{"compound": "non-crystalline Ga-Zn oxide of metal composition Ga:Zn = 2:1", "system": "O atom (bonded to 3 Ga and 1 Zn; to 2 Ga and 1 Zn without the defect; 2.67 Å from the defect) at an O vacancy with one H 2.2 Å away (charge -1; as H on metal; the missing O was bonded to 2 Ga and 1 Zn; the metals nearest to the vacant site are Ga at 1.2 Å, Zn at 1.9 Å, Ga at 2.4 Å, Ga at 2.7 Å and Zn at 3.1 Å)", "method": "LAK on r²SCAN geometries", "remark": "such values missed their lab check; a learned potential made the glass; metals trap two of the electrons", "¹⁷O quadrupole coupling constant (C_Q) [MHz]": 2.21}